| Crystal | Case | Functional | Remark | ΔE of ligand uptake [eV] |
|---|---|---|---|---|
| pristine amorphous Al₂O₃ surface | reaction Al(OCH3)2* + CH3OH(g) → Al(OCH3)3* + H* (on O) at a top Al atom (originally bonded to 3 O), 1.11 nm² cell | ωB97M-V//r2SCAN+rVV10 | not checked against measurements; one patch of a glass that a learned potential made | -0.84 |